{"compound": "WRuO4", "space_group": "Cmmm", "system": "-0.75% biaxial strain in the (100) plane", "method": "GGA-PBEsol", "DOS near E_F (about ±0.2 eV) [states/eV per atom]": 0.455, "total energy per atom referenced to zero strain [meV/atom]": 2.583, "average in-plane stress (tensile positive) [GPa]": -4.931}
{"compound": "NiAl5", "space_group": "C2/m", "method": "r²SCAN", "DOS near E_F (about ±0.2 eV) [states/eV per atom]": 0.364}
{"compound": "Li2RhAl", "space_group": "F-43m", "system": "+3.6% uniaxial strain along [110]", "method": "SCAN", "DOS near E_F (about ±0.2 eV) [states/eV per atom]": 0.318, "avg. Fermi velocity v_F [10⁵ m/s]": 7.942}
{"compound": "CoAl", "space_group": "Pmm2", "system": "started as Pmm2", "method": "r²SCAN", "DOS near E_F (about ±0.2 eV) [states/eV per atom]": 0.507, "degree of spin polarisation around E_F [%]": -33.39, "highest spin moment of any atom [Bohr magnetons]": 1.673}